Within PBEsol, the (1 0 0) face of YInO3 (yttrium indium oxide) (space group Pnma) (8.7 Å thick) is found to have a surface energy per unit area of 1.3 J/m^2. Within HSE06, the (1 1 0) face of HfRu2Ge (hafnium ruthenium germanide) (space group Fm-3m) (4.4 Å thick) (remark: doubtful: it includes the strain energy of another functional's geometry) is found to have a surface energy per unit area of 2.2 J/m^2. The (11-20) surface of YAlCO (space group P63mc) (3.4 Å film) was studied in r²SCAN, where its surface energy per unit area equals 1.5 J/m^2. The (1 1 1) face of RhIn2 intermetallic (space group Fm-3m) (7.2 Å thick) was studied in rMS-RPBEl, where its surface energy per unit area equals 0.8 J/m^2. a (1 0 1)-oriented K2SCl4Br2 surface (space group I4/m) (11.3 Å thick) was studied in PBEsol+D3(BJ) (remark: doubtful: it includes the strain energy of another functional's geometry), where its surface energy per unit area equals 0.3 J/m^2. a (0 1 0)-oriented Ag2HgGeSeTe3 surface (space group Cm) (8.9 Å thick) was studied in vdW-DF2 (remark: doubtful: it includes the strain energy of another functional's geometry), where its surface energy per unit area equals 0.3 J/m^2. Within PET-OMat-S (machine-learned potential), the (10-10) face of Sc2S (scandium sulfide) (space group P6_3/mmc) (5.9 Å thick) is found to have a surface energy per unit area of 1.0 J/m^2. a (0 0 1)-oriented epsilon1-Cu3Ge surface (space group Pmmn) (9.0 Å thick) was studied in SevenNet-0 (machine-learned potential), where its surface energy per unit area equals 0.8 J/m^2. a (0 0 1)-oriented LiInSi2O6 pyroxene surface (5.1 Å thick) was studied in HSE06, where its surface energy per unit area equals 1.3 J/m^2. Within r2SCAN+SOC, the (1 1 0) face of ScBiSe (scandium bismuth selenide) (space group P4/nmm) (10.8 Å thick) (remark: doubtful: it includes the strain energy of another functional's geometry) is found to have a surface energy per unit area of 0.3 J/m^2. a (1 0 0)-oriented orthorhombic TlO4Cl surface (space group Pnma) (9.3 Å thick) was studied in r²SCAN, where its surface energy per unit area equals 0.2 J/m^2. Within MS-B86bl, the (1 0 0) face of W5Cr intermetallic (space group C2/m) (9.3 Å thick) (remark: doubtful: it includes the strain energy of another functional's geometry) is found to have a surface energy per unit area of 3.9 J/m^2. Within SOGGA, the (1 0 0) face of BeAg2SnTe4 (beryllium silver tin telluride) (space group I-42m) (12.1 Å thick) (remark: doubtful: it includes the strain energy of another functional's geometry) is found to have a surface energy per unit area of 0.5 J/m^2. Within r²SCAN, the (1 0 0) face of YTi2Ga2 intermetallic (space group I4/mmm) (6.0 Å thick) is found to have a surface energy per unit area of 1.7 J/m^2. a (1 1 0)-oriented B2PAs surface (space group I-42d) (11.5 Å thick) was studied in r²SCAN, where its surface energy per unit area equals 1.8 J/m^2. The (10-10) face of Sr2MgS3 (strontium magnesium sulfide) (space group P-3m1) (7.0 Å thick) was studied in r2SCAN+D3(BJ), where its surface energy per unit area equals 1.0 J/m^2.